crystal, space group, case, method, result
trigonal Mo2Ti2S7Se, P3m1, -, PBE+D3(BJ), mass per unit volume 4.528 g/cc; mean nearest-neighbour distance 2.419 Å; lattice parameter a 3.233 Å; average distance from the Ti site to its 6 nearest neighbors 2.435 Å
orthorhombic LiGaSSe, I2_12_12_1, -, DFT-PBE, mass per unit volume 3.477 g/cc; mean nearest-neighbour distance 2.394 Å; lattice parameter a 5.714 Å; b-axis lattice constant 5.847 Å; cell parameter along the c axis 10.73 Å; average distance from the Li site to its 4 nearest neighbors 2.510 Å
cubic LiCa2Ga, Fm-3m, -, DFT-PBEsol, mass per unit volume 2.552 g/cc; mean nearest-neighbour distance 3.212 Å; lattice parameter a 7.417 Å; average distance from the Ga site to its 8 nearest neighbors 3.212 Å
tetragonal HfNiAl2, I4/mmm, external pressure of 4.5 GPa, DFT-PBEsol, mass per unit volume 8.229 g/cc; mean nearest-neighbour distance 2.672 Å; average distance from the Hf site to its 12 nearest neighbors 2.809 Å